ZnAu2SiS4 (Pmn21)
functional: HSE06 hybrid DFT
computed band gap: 2.47 eV

Cu2CdSnS2Se2 (No. 5)
functional: r²SCAN-L
computed band gap: 0.00 eV

RbLiGeF6 (No. 149)
functional: HSE06 hybrid DFT
computed band gap: 8.72 eV

CaMg2Ga2N4 (No. 8)
functional: GW (G0W0 from r²SCAN)
computed band gap: 2.98 eV

Sc3Si (No. 221)
functional: DFT-LDA
computed band gap: 0.00 eV

YInSc2Te2 (No. 99), +1.6% biaxial strain in the (001) plane
functional: HSE06 hybrid DFT
computed band gap: 0.00 eV

WMo4C5 (No. 187)
functional: HISS
computed band gap: 0.00 eV

K2AcLaO4 (No. 10)
functional: DD-r²SCANH
computed band gap: 6.17 eV

Si2GeSn (No. 42), +0.5% uniaxial strain along [001]
functional: DFT (PBEsol)
computed band gap: 0.00 eV

WNbGe2 (P-6m2)
functional: r2SCAN meta-GGA
computed band gap: 0.00 eV

Ta4CuAg3Al4 (No. 10)
functional: HSEsol
computed band gap: 0.00 eV

AgPbP (No. 160)
functional: HSE06 hybrid DFT
computed band gap: 0.89 eV